DFT results

Within HSE06 hybrid DFT, TlScSe2 [R-3m, No. 166] is found to have a computed band-gap energy of 1.06 eV.
Sr3Cu4O8 [P21/c] was studied in r2SCAN+U, where its computed band-gap energy equals 0.67 eV.
Within HSE06 hybrid DFT, Mg2Si5O12 [P2/c] is found to have a computed band-gap energy of 6.96 eV.
Li6VSe4Br3 [R3, No. 146] was studied in HSE06 hybrid DFT, where its computed band-gap energy equals 2.60 eV.
Within HSE06 hybrid DFT, TaNbO5 [Cc, No. 9] is found to have a computed band-gap energy of 4.32 eV.
Within HSE06 with spin-orbit coupling, InTeSe [P21/c] is found to have a computed band-gap energy of 1.33 eV.
Within G0W0 with spin-orbit coupling, TlNbI3Br2Cl [P1, No. 1] is found to have a computed band-gap energy of 1.64 eV.
Within DD-r2SCANH with spin-orbit coupling, hafnium germanate [Cmmm, No. 65] is found to have a computed band-gap energy of 4.36 eV.
Within HSE06 hybrid DFT, TlPbZrTaO6 [R3m, No. 160] is found to have a computed band-gap energy of 3.04 eV.
BaIn2Se2 [R-3m, No. 166] was studied in HSE06 hybrid DFT, where its computed band-gap energy equals 1.21 eV.
Within HSE06 hybrid DFT, FeCrW2N4 [P21/m, No. 11] is found to have a computed band-gap energy of 0.00 eV.
Within HSEsol, Hg3Ga2S2Cl4 [C2/m, No. 12] is found to have a computed band-gap energy of 3.22 eV.
Within HSE06 hybrid DFT, Cs2Se2S [Pmn21, No. 31] is found to have a computed band-gap energy of 1.74 eV.
Within r2SCAN meta-GGA, Ba3SrGa4Al2O12Te [Cm, No. 8] is found to have a computed band-gap energy of 2.63 eV.
Within HSE06 hybrid DFT, La2LuYTi4O10S4 [Amm2, No. 38] is found to have a computed band-gap energy of 1.88 eV.
CaLu3CO3 [Pm-3m, No. 221] was studied in r2SCAN meta-GGA, where its computed band-gap energy equals 0.00 eV.